First-principles data

When a Pb substitutional on Zn in zinc-blende ZnS (space group No. 216) (charge-state-specific ground-state geometry) is calculated with HSE06 (remark: not checked against measurements), the isotropic elastic dipole in charge state +2 with the Fermi level at the VBM (positive for lattice expansion) is 10.5 eV. When a Fe substitutional on Ga in zinc-blende GaAs (space group No. 216) (charge-state-specific ground-state geometry) is calculated with HSE06, the isotropic elastic dipole in charge state -1 with the Fermi level at the VBM (positive for lattice expansion) is 0.4 eV. We ran DD-r2SCAN on a Hg substitutional on Ga in zinc-blende GaP (space group No. 216) (charge-state-specific ground-state geometry) (remark: not checked against measurements) and found that its isotropic elastic dipole in charge state -1 with the Fermi level at the VBM (positive for lattice expansion) is 4.7 eV. We ran PBEsol on a substitutional Sc atom in bcc Fe (space group No. 229) (remark: the same calculation in RPBE missed its lab check) and found that its triply degenerate eigenvalue of the elastic dipole tensor (> 0 for dilatation of the crystal) is 9.3 eV.